PET-OMAD-S (machine-learned potential) run on SrCaIr4Ge4 (space group Cmmm, no. 65) finished: volume = 18.1 Å^3/atom
rev-vdW-DF2 run on HfZrCSe (space group P63mc, no. 186) finished: mean density of states in a window of roughly ±0.2 eV centred on EF = 0.189 states/eV per atom